Compound, System, Functional, Result
Mo in place of one Si atom 2.3 Å below the Mo/Si-terminated tetragonal MoSi2(110) surface, -, rev-vdW-DF2, vertical position of Mo above the clean surface's outermost atoms -1.97 Å; off-centre displacement of the molybdenum atom 0.29 Å; Mo–Mo separation to the closest molybdenum atom 2.40 Å; closest molybdenum–silicon contact distance 2.65 Å; Bader charge of the molybdenum atom 0.32 e; greatest distance moved by a host atom 0.32 Å
Mo_Si defect 0.5 Å beneath the Si/Ti-terminated (131) surface of C54 TiSi₂, unit cell with a < b < c, rev-vdW-DF2, vertical position of Mo above the clean surface's outermost atoms -0.51 Å; off-centre displacement of the molybdenum atom 0.37 Å; closest molybdenum–silicon contact distance 2.46 Å; closest molybdenum–titanium contact distance 2.56 Å; Bader charge of the molybdenum atom -0.07 e; greatest distance moved by a host atom 0.28 Å